With DFT-PBEsol, we obtain for wurtzite-structure AlN containing 16.7 at.% zinc and 16.7 at.% hafnium relative to total cations ((0001) film at +2% biaxial strain, one quasi-random Al32Zn8Hf8N48 cell) (remark: the same calculation in r2SCAN+rVV10 missed its lab check) an ordinary component of the high-frequency dielectric tensor, E ⊥ c of 5.57 and an ε_∞,∥ of 5.87. Calculations on a surface Zn atom (bonded to 5 O; 1.0 Å below the adsorbate-free surface's top heavy atom; one of 2 alike) beside the adsorbed product of the step OH* + aniline → NHPh* + H2O on hydroxyl-terminated wurtzite ZnO(0001) with bridging OH at a surface density of 5.6 nm⁻² (coverage 0.92 per nm²) with PBEsol ΔSCF on r2SCAN+rVV10 geometries (remark: the slab has an unscreened polarization field; the slab's own field lowers the top's lines by roughly 0.2 eV against the substrate's; its calibration, in a metal, may not carry over; the product may have lower forms) yield a Zn 2p3/2 core-electron binding energy (CEBE) from the adsorbate-free substrate's vacuum level on a scale anchored to one measured line of 1024.09 eV. Calculations on the dissociative attachment process e + CH2I2 → I + CH2I⁻ in the gas phase with PBE0-D3(BJ)//ωB97X-D3(BJ) (remark: not checked against measurements) yield a thermodynamic threshold (T = 0 K) of 1.15 eV. Calculations on the reaction Al(Me-amd)Cl* → AlCl* + Me-amd* on Al-terminated RuAl(100) (Me-amd: N,N'-dimethylacetamidinate) with harmonic transition-state theory on RPBE//rev-vdW-DF2 yield a base-10 logarithm of the forward reaction rate constant in s⁻¹ at 200 °C of 10.7, a base-10 logarithm of the forward reaction rate constant in s⁻¹ at 300 °C of 11.4, a base-10 logarithm of the forward reaction rate constant in s⁻¹ at 400 °C of 11.8 and a log10 k_b (s⁻¹ per site, unit coverages) at 300 °C of 8.5.